Q: What does DD-r2SCAN give for oxygen substituting for carbon in 3C-silicon carbide [F-43m, No. 216] (in its lowest form at each charge) (remark: not checked against measurements)?
A: The Ω_rel for q = +2 with EF at the valence-band maximum is -1.7 Å3, the defect relaxation volume in charge state +2 at EF = E_CBM is -2.3 Å3, the biaxial strain coefficient of the formation energy ((001) plane, tensile strain positive) in charge state +2, Fermi energy at the valence-band maximum is 33 meV/% and the linear coefficient of E_f(ε) for uniaxial stress in the [110] direction, ε > 0 in tension, charge state +2, εF at the VBM is 17 meV/%.

Task: estimate the r2SCAN + Boltzmann transport with a constant mean free path result for ZrBe5 [P6/mmm] (r2SCAN structure) (remark: this method missed its lab check).
Answer: nH(295 K) from the magnitude of the mean Hall coefficient 0.856 ×10²² cm⁻³ and Hall mobility per nm of mean free path at 295 K 3.74 cm² V⁻¹ s⁻¹